Simulation summary

With v2-sregTM, we obtain for the (010) Sr3SSe2 surface (Immm) (d_slab = 6.1 Å) an EA of 1.99 eV.
With DFT-HSE06, we obtain for the (11-20) Al5P3AsSb surface (R3m) (d_slab = 4.0 Å) an EA of 3.53 eV.
Calculations on the (10-10) facet of lithium lanthanum arsenide (Li3LaAs2) (P-3m1) (d_slab = 7.5 Å) with DFT-r2SCAN yield an EA of 2.99 eV.
With r²SCAN+D3(BJ), we obtain for a 2D form of InSbO3 (R-3) (2-layer) an EA of 2.18 eV.
Calculations on a (11-20)-cut slab of cesium potassium gold arsenide (Cs3K2AuAs2) (~9 Å thick, indexed on the ordered crystal's axes, outermost Au replaced by Cu) with HISS+SOC (remark: doubtful: this k-mesh is coarse for a metal) yield an EA of 1.76 eV.
With DFT-PBEsol, we obtain for the (110) Fr2TeS2 surface (Cmc21) (d_slab = 6.4 Å) an EA of 1.82 eV.
Calculations on the (001) facet of rubidium sodium cadmium oxide (RbNaCdO2) (C2/c) (d_slab = 9.6 Å) with HSE12s yield an EA of 1.62 eV.
Calculations on the (11-20) facet of rubidium scandium mercury bromide (RbScHgBr6) (P312) (d_slab = 3.5 Å) with DFT-PBEsol yield an EA of 3.65 eV.
Calculations on a sheet of InSiTe3 with DFT-r2SCAN yield an EA of 4.40 eV.
Calculations on a 2D form of Mo2WSe3Te3 (Cm) (1-layer slab) with rev-vdW-DF2 (remark: doubtful) yield an EA of 3.75 eV.
Calculations on the (11-20) surface of ScSnO2 (R-3m) (6.4 Å film) with DFT-r2SCAN yield an EA of 3.58 eV.
Calculations on the (010) surface of YInSe3 (P21/m) (6.2 Å film) with HSE12 yield an EA of 3.16 eV.
Calculations on the (100) surface of Si2GeSn (Ama2) (8.0 Å film, hydrogen-capped) with DFT-r2SCAN yield an EA of 3.50 eV.
With PBEsol+D3(BJ), we obtain for the (110) facet of strontium calcium germanide (SrCaGe) (F-43m) (d_slab = 10.4 Å) an EA of 1.99 eV.
With DFT-PBEsol, we obtain for the (010) BiSb3Te6 surface (P21/m) (d_slab = 4.3 Å) an EA of 4.06 eV.
With DFT-PBEsol, we obtain for the (11-20) NaICl2 surface (P63/mmc) (d_slab = 10.9 Å) an EA of 4.26 eV.
With AM05, we obtain for the (100) CuBaPS4 surface (I-4) (d_slab = 16.9 Å) an EA of 2.46 eV.
Calculations on a (11-20)-cut slab of lithium tin bismuth telluride (LiSn3BiTe5) (approximately 9 Å thick, indexed in the unit cell of the ordered structure) with DFT-r2SCAN yield an EA of 3.96 eV.
With HSEsol, we obtain for the (11-20) facet of cesium zinc indium chloride (CsZnInCl6) (P312) (d_slab = 12.9 Å) an EA of 3.43 eV.
Calculations on the (100) facet of titanium vanadium oxide (TiVO4) (I41md) (d_slab = 9.7 Å) with HISS (remark: doubtful) yield an EA of 5.01 eV.
With optB88-vdW, we obtain for the (100) facet of potassium tin bromide (K2SnBr4) (C2/m) (d_slab = 18.6 Å) an EA of 2.67 eV.
With DFT-r2SCAN, we obtain for the (10-10) surface of Ga5AlN3As3 (P31m) (10.7 Å film) an EA of 4.32 eV.
Calculations on the (001) surface of rock-salt AgF (Fm-3m) (4.9 Å film) with rev-vdW-DF2 yield an EA of 5.82 eV.
With optB88-vdW, we obtain for a sheet of W2SeTe3 (Cm) (4 layers) (remark: doubtful) an EA of 3.77 eV.
With revTPSS, we obtain for the (100) magnesium sulphide surface (P42/mnm) (d_slab = 10.2 Å) an EA of 2.92 eV.
Calculations on the (010) surface of CdZnO2 (Pna21) (6.9 Å film) with HSEsol yield an EA of 4.45 eV.
With WC, we obtain for the (111) potassium polonide surface (Fm-3m) (d_slab = 19.1 Å) an EA of 1.90 eV.
Calculations on a 2D form of AcFI2 with r²SCAN+D4 yield an EA of 3.07 eV.
Calculations on the (010) GaIn4As4Sb surface (Cm) (d_slab = 8.6 Å) with DFT-r2SCAN yield an EA of 3.87 eV.
Calculations on the (001) ScSeS surface (C2/m) (d_slab = 10.1 Å) with DFT-HSE06 yield an EA of 3.78 eV.
With DFT-PBEsol, we obtain for the (010) surface of ThZrTiO6 (Cm) (5.8 Å film) an EA of 2.83 eV.
Calculations on the (10-10) Cs3F2Cl surface (P-3m1) (d_slab = 3.8 Å) with HISS yield an EA of 0.73 eV.